First-principles data

* orthorhombic Ca₂Pb intermetallic (space group No. 62): r2SCAN+rVV10 net spin moment 0.00 μ_B/atom
* rhombohedral thallium strontium telluride Tl₂SrTe₂ (space group No. 166): rev-vdW-DF2 net spin moment 0.00 μ_B/atom
* hexagonal zinc tin oxide Zn₂Sn₃O₈ (space group No. 186): hybrid DFT (HSE06) net spin moment 0.00 μ_B/atom
* BaTeO3 (space group P41): DFT (r2SCAN) net spin moment 0.00 μ_B/atom
* rhombohedral HfTi₄W₃ intermetallic (space group No. 166): DFT (r2SCAN) (remark: the magnetic order is undecided) net spin moment 0.15 μ_B/atom
* Co4Ni3Cu (space group P-6m2): DFT (r2SCAN) net spin moment 1.19 μ_B/atom
* tetragonal CdAg₂GeO₄ (space group No. 82): DFT (r2SCAN) net spin moment 0.00 μ_B/atom
* orthorhombic Ti₂PoO₆ (space group No. 60): r2SCANh net spin moment 0.00 μ_B/atom
* CaWO4 (space group Cmcm): r2SCAN0 net spin moment 0.00 μ_B/atom
* tetragonal chromium tantalum oxide CrTaO₄ (space group No. 86): r2SCAN+U (remark: the magnetic order is undecided) net spin moment 0.50 μ_B/atom
* rhombohedral Re₄Al₃ intermetallic (space group No. 148): DFT (r2SCAN) net spin moment 0.00 μ_B/atom
* orthorhombic Y₂PaRu₂ intermetallic (space group No. 43): DFT (r2SCAN) net spin moment 0.00 μ_B/atom
* orthorhombic CsB₂PO₆ (space group No. 33): DFT (r2SCAN) net spin moment 0.00 μ_B/atom
* BiAuTe2 (space group R3m): DFT-PBEsol net spin moment 0.00 μ_B/atom
* tetragonal technetium silicide Tc₅Si₃ (space group No. 140): DFT-PBEsol net spin moment 0.00 μ_B/atom
* Li4Be2As2S (space group P-3m1): HSE06+D3 net spin moment 0.00 μ_B/atom
* hexagonal LiCoPd₂ intermetallic (space group No. 187): DFT (r2SCAN) net spin moment 0.58 μ_B/atom
* orthorhombic SnBrF (space group No. 62): B3LYP net spin moment 0.00 μ_B/atom
* monoclinic titanium tungsten oxide TiWO₅ (space group No. 14): DFT (r2SCAN) net spin moment 0.00 μ_B/atom
* monoclinic CaVO₅As (space group No. 4): DFT (r2SCAN) (remark: the magnetic order is undecided) net spin moment 0.25 μ_B/atom
* TiRh2Be (space group Fm-3m): DFT (r2SCAN) net spin moment 0.00 μ_B/atom
* monoclinic barium lead vanadium oxide BaPbV₂O₇ (space group No. 4): r2SCAN+rVV10 net spin moment 0.00 μ_B/atom
* rhombohedral Ti₆LiC₅O₂ (space group No. 166): DFT (r2SCAN) net spin moment 0.00 μ_B/atom
* tetragonal MnAg₃ intermetallic (space group No. 123): DFT (r2SCAN) net spin moment 0.00 μ_B/atom
* orthorhombic CaGeO₃ (space group No. 74): DFT (r2SCAN) net spin moment 0.00 μ_B/atom
* cubic scandium zirconium nitride ScZr₆N₈ (space group No. 225): DFT (r2SCAN) net spin moment 0.00 μ_B/atom
* orthorhombic lanthanum erbium scandium oxide LaErSc₂O₆ (space group No. 26): DFT (r2SCAN) (remark: 4f moments left out) net spin moment 0.00 μ_B/atom
* Na4MgWO6 (space group C2): DFT (r2SCAN) net spin moment 0.00 μ_B/atom
* baddeleyite-type TiO2 (space group P21/c): DFT (r2SCAN) net spin moment 0.00 μ_B/atom
* cubic magnesium sulfide MgS₂ (space group No. 205): hybrid DFT (HSE06) net spin moment 0.00 μ_B/atom
* Ag2MgSiTe4 (space group I-42m): r2SCAN+rVV10 net spin moment 0.00 μ_B/atom
* PH7ClF3 (space group P1): r2SCAN+rVV10 net spin moment 0.00 μ_B/atom